formula, space group, method, result
Sr3SeTe2, #164, PET-MAD-S 1.6 (machine-learned potential), elastic constant C44 30.90 GPa; ν_VRH 0.240; polycrystalline longitudinal elastic wave velocity vl 3.865 km s⁻¹; vt (polycrystal) 2.260 km s⁻¹; Debye temperature ΘD from the average sound velocity 227.8 K
Sn2Sc2Se5, P-3m1, rVV10, elastic constant C44 13.32 GPa; ν_VRH 0.299